Computed values

crystal & symmetry & theory & remark & top zone-centre optical mode [cm-1] \\
\hline
Pt3S2Se2Te2 & C2/m & PET-MAD-S 1.6 (machine-learned potential) & doubtful: it relaxed to a cell whose proportions differ from the given one's by over 8%; without LO-TO splitting & 324 \\
Ga2Al2NP3 & Cm & PET-OMAD-S+D3(BJ) (machine-learned potential) & without LO-TO splitting & 583 \\